aqueous [WO4]²⁻ ion, tetrahedral shape, 2S + 1 = 1
functional: B3LYP-D4/C-PCM with no outer waters
zero-point energy: 28.0 kJ/mol
harmonic wavenumber of the symmetric stretch of the bonds to W: 911 cm-1
coordination number of W: 4

amorphous SiO2 with 4.1 × 10¹⁴ F atoms/cm², etch step (*O)2SiF2 + HF(g) + HF(g) → (*O)SiF3 + *OH + HF(g) (HF breaking the Si-O back bond, with a second HF as the proton's relay), site: Si, initial bonds: F 1.56 Å, F 1.58 Å, O 1.60 Å, O 1.61 Å, bond broken: 1.61 Å, cell area: 1.45 nm²
functional: HSE06-D3(BJ)//r²SCAN+rVV10
remark: not checked against measurements; a lower adsorbed state, with the proton already passed, may exist; one patch of a glass that a learned potential made; one site of one small amorphous model; the surface is metastable, as it has a lower form
co-adsorption energy of both molecules before reaction (negative if bound): -0.65 eV

θ-Al2O3 (space group C2/m), interstitial As, in the lowest form on its migration path
functional: DFT-PBEsol
remark: a rival form or path lies close; not checked against measurements
lowest principal value of the elastic dipole (positive if it expands the crystal) (charge -1, Fermi level at the valence band top): 27.7 eV
middle principal value of the elastic dipole (positive if it expands the crystal) (charge -1, Fermi level at the valence band top): 30.6 eV
highest principal value of the elastic dipole (positive if it expands the crystal) (charge -1, Fermi level at the valence band top): 40.6 eV

hydrogenated amorphous carbon (a-C:H) with 36% H (modelled as C96H54), one He atom
functional: r²SCAN on r²SCAN+rVV10 geometries
remark: not checked against measurements; the glass is a bond-switching model
solution energy at the lowest site (from the free gas, negative if bound, median over 5 cells): 0.00 eV

gaseous Ni(CO)(CNMe)⁺, doublet, cation of: carbonyl(methyl isocyanide)nickel
functional: ωB97X-D3(BJ)
shortest Ni-C distance (center to ligand): 1.911 Å
longest Ni-C distance (center to ligand): 1.938 Å
C-Ni-C angle: 180 degrees

gallium antimonide (space group No. 216), substitutional Si solute on the Ga site at a coherent (111) twin boundary, rotational twin, charge state +1
functional: DFT-r2SCAN
Bader charge of Si (on the site nearest the fault plane): 0.16 e
distance from Si to its nearest atom (on the site nearest the fault plane): 2.626 Å
Bader charge of Si (far from the fault): 0.17 e
distance from Si to its nearest atom (far from the fault): 2.625 Å

amorphous phase of Al2SiO5, one N2 molecule, at the bottleneck of one simulation cell, within a ring of 3 Al, 3 Si and 6 O, centered 1.95 Å from the nearest atom of the unperturbed glass, shortest contact N···O 2.25 Å
functional: PBE0-D3(BJ) on r²SCAN+rVV10 geometries
remark: not checked against measurements; a learned potential made the glass; bonds of the glass change; the top is approximate, as no saddle converged
barrier to permeation (highest point of the easiest path through the glass, relative to the free gas): 2.89 eV

CO2 on Ru(0001) with every fcc hollow filled by H, non-dissociative adsorption, θ = 0.99 nm⁻²
functional: vdW-DF2
remark: not checked against measurements
adsorption energy (negative if bound): -0.16 eV

the gas-phase dissociative ionization e⁻ + GaMe2(NSi2H6) → GaMe(NSi2H6) + CH3⁺ + 2 e⁻
functional: CCSD(T)//ωB97X-D3(BJ)
remark: not checked against measurements
thermochemical threshold energy at 0 K: 13.09 eV

Pt(MeCp)Me3 adsorbed on β-Si3N4(0001) with 6.0 NH2 and 6.0 NH per nm², coverage 0.67 per nm², intact
functional: r²SCAN+rVV10
deformation energy of the surface: 0.01 eV
deformation energy of the adsorbate: 0.02 eV
interaction energy of the deformed adsorbate and surface: -0.66 eV
nonlocal dispersion term of the adsorption energy: -0.43 eV

solid Ru(C5Me5)(C11H11) (C11H11 has SMILES Cc1ccc(C)[c-]2cccc12), molecular crystal in the P21/c structure, primitive cell of 4 formula units
functional: rev-vdW-DF2
density: 1.493 g/cm³
lattice constant along the unique axis: 13.934 Å

amorphous Si2N2O (1.7 NH2/nm², 3.4 OH/nm², 3.4 NH/nm²), reaction O-H* + B2H6 → O-BH2* + BH3* + H2 (with further changes of bonds), supercell area 1.18 nm², p_gas = 10 Pa
functional: transition-state theory on r²SCAN+rVV10
remark: this method missed its lab check on sticking probabilities; a lower path may exist; its edge-sharing tetrahedra may be unusually reactive; one patch of a glass that a learned potential made; other bonds change too; the slab has a lower form
Arrhenius activation energy of the reaction from the adsorbed state (250 °C): 0.79 eV
log10 of the prefactor of the reaction from the adsorbed state in s⁻¹ (250 °C): 11.5
log10 of the rate constant of the reaction from the adsorbed state in s⁻¹ (250 °C): 3.9
log10 of the reverse rate constant in s⁻¹ (250 °C): 4.7
log10 of the reaction probability per collision (250 °C): -8.4

bare Cu(111), ordered monolayer of the amine C6H7N (R-NH2 → RNH2*, R = phenyl), 3.64 molecules per nm², 1 per cell
functional: optB88-vdW on rev-vdW-DF2 geometries
remark: not checked against measurements
reaction energy per molecule (from the uncoated surface and the gas, negative if favourable): -1.01 eV

Sn_i (intralayer) in free-standing monolayer 1T-SnS2
functional: rev-vdW-DF2
most stable charge with Fermi level in mid gap: 1 e

bare AlN(10-10), etch step CH3F(g) → CH3 (on 1 N) + F (on 1 Al) (CH3F breaking its C-F bond), 0.93 nm² cell
functional: rev-vdW-DF2//r²SCAN+rVV10
remark: not checked against measurements
adsorption energy before reaction (negative if bound): -0.84 eV
reaction energy (from the separated reactants to the product): -3.57 eV

gas-phase dissociation WPhCl5⁺ → WPhCl4 + Cl⁺
functional: ωB97M-V//ωB97X-D3(BJ)
remark: not checked against measurements
dissociation energy at 0 K: 5.95 eV

the gas-phase dissociation SiF(NH2)⁺ → SiF⁺ + NH2
functional: ωB97M-V//ωB97X-D3(BJ)
remark: not checked against measurements
dissociation energy at 0 K: 2.49 eV

a free-standing (101) film of 4 cation layers cut from polar orthorhombic (Pca21) Hf0.5Zr0.5O2, polar axis c, Hf and Zr in alternate planes, bare
functional: HSE06 on r²SCAN+rVV10 geometries
remark: not checked against measurements; the k-mesh can miss a band edge
electron affinity (from the bulk band edge, polarization's positive face): 0.96 eV
electron affinity (from the bulk band edge, polarization's negative face): 1.96 eV

wurtzite gallium(III) nitride, Al replacing Ga, neutral charge state
functional: DFT-PBEsol
on-site force constant of Al (softest direction): 19.4 eV/Å²
on-site force constant of Al (intermediate direction): 20.7 eV/Å²
on-site force constant of Al (stiffest direction): 20.7 eV/Å²

CO on fluorinated anatase TiO2(101), 5.2 terminal + 5.2 bridging F per nm², non-dissociative adsorption, θ = 0.86 nm⁻²
functional: r²SCAN+rVV10
remark: not checked against measurements
adsorption energy (negative if bound): -0.15 eV

wurtzite GaN doped with 33.3% La on the cation sites, (0001) epitaxial film, +3% biaxial strain, alloy modeled by one Ga32La16N48 SQS
functional: r²SCAN+rVV10
remark: the same calculation in HSE06 missed its lab check
computed band gap (counting any defect levels): 1.47 eV

amorphous phase of In-Ga-Zn-O with 1:3:6 cation stoichiometry, O atom (bonded to 1 In, 1 Ga and 1 Zn; 3.62 Å from the defect) at an O vacancy holding one H (charge +1; as H on metal; the missing O was bonded to 1 Ga and 2 Zn; nearest metals Ga at 1.8 Å, Zn at 1.9 Å, Zn at 2.3 Å, Zn at 2.6 Å and Ga at 3.3 Å)
functional: HSE06 on r²SCAN geometries
remark: such values missed their lab check; a learned potential made the glass
quadrupole coupling C_Q of ¹⁷O: 5.31 MHz

amorphous phase of In-Ga-Zn-O with 3:2:1 cation stoichiometry, In atom (bonded to 5 O; 2.75 Å from the defect) at interstitial H (charge -1; as a hydroxyl; nearest metals Ga at 2.4 Å, Zn at 2.6 Å, In at 2.7 Å, Ga at 2.8 Å and In at 2.9 Å)
functional: DFT-r2SCAN
remark: not checked against measurements; a learned potential made the glass; it may ionize in a larger cell; metals trap two of the electrons, and in HSE06 such forms are almost never as stable as charge +1; without the cell's charged background, about 0.2 eV higher per unit of positive charge; with the core hole its sign may differ
initial-state In 1s binding-energy shift (relative to its element's mean in the defect-free film): 0.43 eV
initial-state In 1s binding-energy shift (relative to the same atom without the defect): 0.24 eV

amorphous phase of In-Ga-Zn-O with 10:1:1 cation stoichiometry, Ga atom (bonded to 4 O; 2.92 Å from the defect) at interstitial H (charge -1; as H on metal; nearest metals In at 1.8 Å, In at 2.1 Å, Ga at 2.9 Å, In at 3.6 Å and In at 3.7 Å)
functional: LAK on r²SCAN geometries
remark: such values missed their lab check; a learned potential made the glass; usually not the lowest form at this charge
quadrupole coupling C_Q of ⁷¹Ga: 21.7 MHz